DFT results

compound & system & theory & remark & minimum W-Si distance from the solute [Å] & minimum W-Ti distance from the solute [Å] & Bader charge on the W solute atom [e] & Voronoi atomic volume of segregated W [Å^3] \\
\hline
W substituting for Ti at the coherent interface of C54 TiSi2(001) with O-terminated α-quartz SiO2(0001) & most stable site, one solute atom per 0.59 nm², matched at 1:1 surface cells, rotated by 0.1°, SiO2 strained by -2.9% and -3.4%, with a the shortest axis and c the longest & DFT-r2SCAN & an idealized interface, with no sites tried inside the SiO2 & 2.53 & 3.13 & 0.11 & 14.0 \\